Crystal, Symmetry, Case, Theory, Remark, Result, experiment
HfTiV2Ge2, Cmcm, -, PET-OMAD-S (machine-learned potential), -, B_0 152 GPa, -
Hf2WS2Se4, Cm, -, rev-vdW-DF2, -, enthalpy of formation -1.06 eV/atom, -
Fe5Pt4Ni, Pmmm, +3.6% biaxial strain in the (001) plane, v2-sregTM, -, DOS within ~0.2 eV of E_F 0.664 states/eV per atom; spin polarization near E_F -43.93 %; largest local spin magnetic moment μ_spin 3.006 μ_B, -
Ca2Co3Cd, R-3m, moments aligned ↑↑↓, HSE06, doubtful, energy relative to the state initialized with parallel spins 207.1 meV per Co atom, -
InNbP2O8, C2/m, -, HSE06, -, absorption edge at α = 10 μm⁻¹ 4.840 eV; R at 589 nm 8.254 %; refractive index at 589 nm 1.806; k at 589 nm 0.000; refractive index at 193 nm 1.901; k at 193 nm 1.147, -
USbS, P4/nmm, -, r2SCAN, -, enthalpy of formation -1.32 eV/atom, -
Sn4Si9C, Cm, uniaxial strain ∥ [001]: -0.8%, HSE06, -, cell volume per atom 21.5 Å³ per atom, -
NaSrHfNbO6, F-43m, -, PBEsol, doubtful, hole effective mass (harmonic mean over directions) 1.444 m₀, -
Li4CdN2, C2/m, -, LDA, -, hole effective mass (harmonic mean over directions) 1.165 m₀; VRH shear modulus G 45.94 GPa; E_VRH 114.4 GPa; isotropic Poisson ratio (VRH) 0.245; polycrystalline longitudinal sound velocity 6.010 km/s, -
HfZr2Ag, P4/mmm, +2% biaxial strain in the (110) plane, PBEsol, -, cell volume per atom 20.9 Å³ per atom, -
LaCoIn6, P4/mmm, -, PET-OMat-S (machine-learned potential), -, enthalpy of formation -0.16 eV/atom, -
B2 CoFe, Pm-3m, -, PBEsol, -, magnetization M 2.24 μ_B/atom, saturation moment per atom = 2.4 μB (nearly complete atomic order)
HfAuSiAs, P4/nmm, -, SOGGA, -, cell volume per atom 17.1 Å³ per atom, -
SnGe5Se12, C2, -, MACE-MPA-0+D3(BJ) (machine-learned potential), -, cell volume per atom 28.6 Å³ per atom, -
Fe5Co5PtNi, Imm2, under biaxial strain of -1% in the (001) plane, PBEsol, -, longest Pt bond length in the first coordination shell 3.077 Å; out-of-plane strain ε_⊥ for the (001) orientation 1.681 %, -
TaSSe, -, sheet, PBEsol, -, DOS within ~0.2 eV of E_F 0.807 states/eV per atom; mean 2D Young's modulus 99.53 N/m, -